Simulation summary

[r²SCAN] a Si vacancy near the interface of SiO2 on 4H-SiC(11-20), 6.8 Å into the 4H-SiC from interface 2, at a site bonded to 4 C, Fermi level at the VBM of 4H-SiC, against Si (remark: one site in one model; the defect moves or rebonds away from this site; not checked against measurements): defect formation energy in charge state +2 = 4.75 eV, defect formation energy in charge state +1 = 5.69 eV, defect formation energy in charge state 0 = 7.32 eV
[PBE0-D3(BJ)//ωB97X-D3(BJ)] gaseous LuMe, name: methyllutetium (remark: not checked against measurements): vertical ionization potential = 6.38 eV, adiabatic IE = 6.38 eV
[harmonic transition-state theory on r²SCAN+rVV10//rev-vdW-DF2] reaction Ti(CH3CH(CH3)O)2N* → Ti(CH3CH(CH3)O)2* + N* on N/Ti-terminated TiN(100) (remark: the same calculation in rev-vdW-DF2 missed its lab check on barriers): log10(kf/s⁻¹) at 200 °C = -17.9, log10(kf/s⁻¹) at 300 °C = -12.5, log10(kf/s⁻¹) at 400 °C = -8.7, log10 of the reverse rate constant in s⁻¹ at 300 °C, per site at unit coverages = 11.2
[r²SCAN ΔSCF on HSE06 geometries] (001)Si/SiO2 structure (model no. 3), O atom (bonded to 2 Si at 1.60 Å with an angle of 163°; 5.5 Å from the defect's centre; 3.6 Å into the amorphous SiO2 from the interface) at interstitial H (charge +1; 4.8 Å into the amorphous SiO2 from the interface) in a stack (remark: atoms' shifts narrowly missed their lab check; one small model of the interface): O 1s XPS peak shift toward higher binding energy from the average position inside the amorphous SiO2 before the defect is introduced = 0.54 eV
[rev-vdW-DF2] reaction dmap* + N2H4* → Hdmap* + NH2NH* on Ni(111), Hdmap: 1-dimethylamino-2-propanol, dmap: 1-dimethylamino-2-propoxide (remark: this method missed its lab check; the saddle is only one stage's, and another may be higher; DFT didn't follow the whole path): activation barrier with respect to the separately adsorbed reactants = 0.78 eV
[HSE06] cubic diamond (carbon), C-C pair (C_i–C_i), charge -1, spin 1/2, about C1 symmetry, nucleus: C with 3 C at 1.36 to 1.43 Å, part of the defect, 2.21 Å from the atom with the most spin: smallest-magnitude principal value of the ¹³C hyperfine tensor = 131 MHz, intermediate-magnitude principal value of the ¹³C hyperfine tensor = 132 MHz, ¹³C hyperfine tensor eigenvalue with the largest absolute value = 228 MHz, core-polarization contribution to the ¹³C isotropic hyperfine coupling constant = -36.0 MHz
[LDA] layered hexagonal ZnO alloyed with Mg (33.3% of the cation sublattice), flat layers imposed, epitaxially strained to the (0001) plane of the wurtzite phase at +1% biaxial strain, single Zn32Mg16O48 SQS (remark: not checked against measurements): a-axis lattice constant = 3.237 angstrom, lattice parameter c = 4.581 angstrom
[PBEsol] Ge(110) with adsorbed H covering the rest of the surface, band of the bend of GeH bonded to three Ge (6 modes per cell) at the reacting site after the step H2S(g) → SH* + H* (at two bonded surface atoms (bare Ge and bare Ge)), A_cell = 1.4 nm² (remark: the product may have lower forms): intensity-weighted band center in the harmonic approximation = 532 cm^-1
[RPBE//rev-vdW-DF2] the reaction Ni(CO)4* → Ni(CO)3* + CO* on Ni/Si-terminated NiSi(111) precovered with 2.6 H per nm², 1.16 nm² cell (remark: an adsorbed state may be short-lived; only an estimate, as no saddle converged; the reactant is unbound in this method, so this means little): energy barrier for the surface reaction from the adsorbed initial state = 0.03 eV
[TASK on r²SCAN+rVV10 geometries] 2H-MoSe2 (P63/mmc) containing 2.0×10²¹ cm⁻³ substitutional Re_Mo defects (12.5% of Mo sites), layered bulk, neutral dopants in a periodic supercell, undoped r2SCAN+rVV10 lattice parameters, without SOC (remark: not checked against measurements): EF relative to the CB edge (undoped host, rigid bands, equal number of added electrons) = 0.162 eV, Fermi-level DOS of the undoped crystal in the rigid-band approximation (RBA) at the same electron density n = 2e+22 per eV per cm³
[ωB97X-D3(BJ)] product complex of the gas-phase protolysis CoCp(CO)2 + HCl → CoCl(CO)2 + CpH, total electron spin 0: r_H–C (bond formed during the reaction) = 1.10 angstrom, MBO of the H–C bond that forms in the reaction = 0.94
[rev-vdW-DF2//r²SCAN+rVV10] Si(111) with a full layer of H, one on each top Si atom, etch step (*Si)3SiF + HF(g) → (*Si)2SiF2 + *SiH (HF breaking the Si-Si back bond), A = 1.15 nm² per surface cell (remark: r2SCAN+rVV10 missed its lab check on barriers): barrier height measured from the adsorbed state = 1.75 eV, apparent activation barrier relative to the separated reactants = 1.48 eV, barrier height for the reverse reaction = 1.99 eV
[scalar-relativistic r²SCAN] two-atom system of uncharged Ar and Y in free space, most stable electronic state found, plus sign indicates excess positive charge on the Y side: net electric dipole at a pair distance of 0.6 Å = -0.95 D, net electric dipole at a pair distance of 0.7 Å = 1.37 D, net electric dipole at a pair distance of 0.8 Å = 1.30 D, net electric dipole at a pair distance of 0.9 Å = 0.26 D, net electric dipole at a pair distance of 1 Å = 1.48 D, net electric dipole at a pair distance of 1.1 Å = 0.75 D
[r²SCAN on r²SCAN+rVV10 geometries] clean α-Al2O3(0001), Si atom (in Cl5Si2; bonded to 2 Cl and Si, and to 3 O of the surface) of reacted Si2Cl6 (split into Cl5Si2 (on Al and O) and Cl (on Al)), θ = 0.73 nm⁻² (remark: other products may be lower): ground-state QTAIM charge of Si = 2.52 e, Bader charge of Si with the core hole (hole charge included) = 1.97 e, Bader electron gain ΔN of the adsorbate in response to core ionization (overestimates the transferred charge) = 0.49
[r²SCAN + Boltzmann transport with a constant mean free path] Pd4Ca4Si3 [C2/c], structure optimized with r2SCAN, axes chosen so that a > c > b (remark: not checked against measurements): transverse ordinary magnetoresistance Δρ/ρ0 (three-axis mean, B × mean free path = 100 T·nm) = 5.1 %, transverse ordinary magnetoresistance Δρ/ρ0 (three-axis mean, B × mean free path = 1000 T·nm) = 120 %, orbital magnetoresistance with field parallel to current (average of three axes, B times mean free path = 100 T nm) = 2.9 %, orbital magnetoresistance with field parallel to current (average of three axes, B times mean free path = 1000 T nm) = 49 %
[DD-r²SCAN] m-hafnium oxide, Hf-site Cu, total spin moment of 1 μB in the -2 charge state and 0 μB in the -3 charge state: transition level ε(−2/−3) measured from the VBM = 5.00 eV, transition level ε(−2/−3) measured down from the CBM = 1.58 eV
[harmonic transition-state theory on rev-vdW-DF2] breakdown of AlH(CH3)2 already adsorbed on Al/Ni-terminated NiAl(110) into AlH(CH3)* and CH3* (remark: this method missed its lab check on barriers): log10(kf/s⁻¹) at 200 °C = 8.0, log10(kf/s⁻¹) at 300 °C = 8.7, log10(kf/s⁻¹) at 400 °C = 9.2, log10 of the reverse rate constant in s⁻¹ at 300 °C, per site at unit coverages = 11.6, log10 γ at 300 °C, γ = reaction probability per gas-surface collision = 0.0
[LDA] polar orthorhombic HfO2 (space group 29) with a cation-site Si fraction of 6.25%, biaxially strained (+1%) (001) film, one Hf30Si2O64 special quasi-random supercell, monodomain state, direction 1 the long axis and direction 3 the polar axis, with P measured from fluorite (remark: not checked against measurements): 33 component of the piezoelectric stress tensor e = -1.66 C m⁻², 31 component of the piezoelectric stress tensor e = -1.94 C m⁻², 32 component of the piezoelectric stress tensor e = -1.31 C m⁻², 15 component of the piezoelectric stress tensor e = -0.41 C m⁻², 24 component of the piezoelectric stress tensor e = 0.82 C m⁻²
[HSE06] substitutional As on the Sn site in freestanding 1T-SnS2 monolayer (remark: such sites, shapes and spins missed their lab check): total spin magnetisation (q = +2) = 1 μ_B, nearest-neighbour As–S distance in charge state +2 = 2.30 angstrom, Bader charge of As for the defect in charge state +2 = 1.03 e, total spin magnetisation (q = +1) = 0.0 μ_B, nearest-neighbour As–S distance in charge state +1 = 2.39 angstrom, Bader charge of As for the defect in charge state +1 = 1.25 e
[LDA] Ruddlesden–Popper (RP) compound Sr3Ti2O7, (001) film clamped to the lattice of SrMoO3, space group Cmc21 (remark: not checked against measurements; functionals give different space groups): computed Eg = 1.95 eV
[PBEsol] HfZrO4 (HZO) [Pc], migration of the B interstitial, an ordered alloy, path: the lowest for long-range travel along one line, charge +3 (remark: not checked against measurements): migration barrier Em = 0.69 eV
[r²SCAN+rVV10//rev-vdW-DF2] elementary step *Si2H6 → 2 *SiH3 on the Ru/Si-terminated (110) facet of CsCl-structured RuSi (remark: not checked against measurements; an adsorbate has partly split): reaction energy E_rxn, non-interacting separate adsorbates = 0.10 eV
[scalar-relativistic r²SCAN] two-atom system of uncharged Ga and W in free space, most stable electronic state found, E = 0 for the dissociated atoms (remark: not checked against measurements): interaction energy ΔE_int at 0.35 Å = 7994.7 eV, interaction energy ΔE_int at 0.4 Å = 5402.6 eV, interaction energy ΔE_int at 0.45 Å = 3785.3 eV, interaction energy ΔE_int at 0.5 Å = 2720.2 eV, interaction energy ΔE_int at 0.6 Å = 1444.0 eV, interaction energy ΔE_int at 0.7 Å = 786.4 eV
[r²SCAN-D4//ωB97X-D3(BJ)] gaseous HfH3Cl, name: chlorotrihydridohafnium (remark: not checked against measurements): vertical ionization potential = 10.69 eV, adiabatic ionization energy (rearranged cation) = 8.89 eV, VEA = 0.57 eV, adiabatic electron affinity EA_ad = 0.75 eV, vertical electron detachment energy of the anion = 1.31 eV
[r²SCAN] amorphous In-Ga-Zn oxide (In:Ga:Zn = 1:3:6), O atom (bonded to 1 In, 1 Ga and 1 Zn; 3.98 Å from the defect) at an O vacancy holding one H (charge -1; as H on metal; the missing O was bonded to 1 Ga and 2 Zn; nearest metals Ga at 1.5 Å, Zn at 1.7 Å, Zn at 1.8 Å, Zn at 2.7 Å and Ga at 3.3 Å) (remark: such values missed their lab check; a learned potential made the glass; metals trap two of the electrons, and in HSE06 such forms are almost never as stable as charge +1): ¹⁷O quadrupolar coupling constant C_Q = 5.39 MHz, quadrupole asymmetry parameter η = 0.37
[HSE06] Cu on Se's site in free-standing monolayer 2H-WSe2: most stable charge state for EF at midgap = 0.00 e, most positive stable charge state = 1 e, lowest accessible stable charge state q = -1 e
[r²SCAN] the Σ37 (750)[001] symmetric tilt grain boundary in fcc Cu (remark: this method missed its lab check): GBE = 0.774 J/m², interfacial excess volume per unit area = 0.20 angstrom
[harmonic transition-state theory on RPBE//rev-vdW-DF2] dissociation of adsorbed I2 into 2 adsorbed I atoms on W(110) (remark: no saddle, as the path falls straight to the products; a reactant or product has no intact minimum): log10 of the reverse rate constant in s⁻¹ at 300 °C, per site at unit coverages = 6.7
[r²SCAN-D4//ωB97X-D3(BJ)] gas-phase DEA reaction MoCl4(NH2) + e⁻ → MoCl3(NH2) + Cl⁻ (remark: not checked against measurements): thermodynamic threshold energy at 0 K = -0.83 eV
[ωB97X-D3(BJ)] gaseous Ge(OEt)4⁻, doublet, anion of: tetraethoxygermane (remark: the ion is at best metastable): Ge partial atomic charge (Hirshfeld) = 0.41 e, least positive Hirshfeld charge on one ethoxo ligand = -0.37 e, most positive Hirshfeld charge on one ethoxo ligand = -0.33 e, unpaired spin population on germanium from Hirshfeld analysis = 0.53, lowest Hirshfeld spin population on one ethoxo ligand = 0.05, highest Hirshfeld spin population on one ethoxo ligand = 0.20
[HSE06] interstitial O in amorphous InGaZnO4 of low density (5.24 g/cm³), at a site where it rests at charge 0 as a peroxide ion, with O bonded to In at 2.15 Å, In at 2.43 Å, and O bonded to In at 2.15 Å, In at 2.23 Å (remark: a learned potential made the glass; not checked against measurements, and a related check on crystals missed; a single hole may be bound too weakly; one site in one model; includes a lasting rearrangement of the glass): effective U of the defect = -0.90 eV
[ωB97M-V/SMD//B3LYP-D4 with no outer waters] aqueous conversion of [Ce(H2PO4)(H2O)8]³⁺ (tricapped trigonal prismatic, singlet, ligand bound by 1 phosphoryl O, protonated at phosphoryl O ×2) to [Ce(H2PO4)(H2O)7]³⁺ (square antiprismatic, singlet, ligand bound by 1 phosphoryl O, protonated at phosphoryl O ×2), balanced by liquid water; ligand, in any protonation state: phosphate (remark: not checked against measurements): ΔG° at 25 °C = -2.2 kJ mol⁻¹